Formula, Symmetry, Case, Theory, Result
In2PSb, R3m, "Si substituting for P, 25% Si", PBEsol, lattice constant a 4.358 Å; lattice constant c 21.82 Å; mean distance from the doped site to its 4 nearest neighbours 2.571 Å; change in volume per atom 0.170 %
hexagonal Laves phase zirconium dialuminide, -, "(10-10) facet, film thickness 13.7 Å", PBE, surface energy 1.67 J/m²